First-principles data

We ran PBEsol on a freestanding sheet of Mn2NiPtCl8 (remark: not the ground state) and found that its VBM depth below vacuum is 5.84 eV.